Calculated properties

## amorphous SiO2 surface with an OH density of 4.1 nm⁻², reaction O-H* + RuO4 → O-RuO3(OH)* at a full inhibitor layer of acetic acid (bound by AcOH + OH* → C2H3O2* + H2O; 3.4 per nm²), less one molecule per cell,, surface cell area 1.45 nm², p = 10 Pa
transition-state theory on r²SCAN+rVV10 results
remark: not checked against measurements; one patch of a glass that a learned potential made; the slab has a lower form; with estimated vibrations
log10 of the frequency factor for reaction of the adsorbed molecule in s⁻¹ at 250 °C: 11.2
log k (base 10, k in s⁻¹) for the surface reaction from the adsorbed state at 250 °C: -0.3

## Ru (0001), bare, reaction Ru(acac)2(CO)2 → Ru(acac)(CO)2* + acac* (Ru(acac)2(CO)2 = bis(acetylacetonato)dicarbonylruthenium) at a full inhibitor layer of (dimethylamino)trimethylsilane (bound by SiMe3(NMe2) → SiC5H14N* + ½ H2; 1.9 per nm²), surface cell area 1.57 nm², p = 10 Pa
transition-state theory on r²SCAN+rVV10 results
remark: not checked against measurements; from a constrained structure, not a true saddle; the inhibitors move aside, over an unknown barrier; with estimated vibrations
log10 of the frequency factor for reaction of the adsorbed molecule in s⁻¹ at 250 °C: 13.1
log k (base 10, k in s⁻¹) for the surface reaction from the adsorbed state at 250 °C: 1.7

## W (110), bare, reaction HfCp(OMe)3 → Hf(C5H5)(OMe)2* + OMe* (HfCp(OMe)3 = (cyclopentadienyl)trimethoxohafnium), surface cell area 1.13 nm², p = 10 Pa
transition-state theory on r²SCAN+rVV10 results
remark: this method missed its lab check on sticking probabilities
log10 of the frequency factor for reaction of the adsorbed molecule in s⁻¹ at 250 °C: 13.1
log k (base 10, k in s⁻¹) for the surface reaction from the adsorbed state at 250 °C: 7.9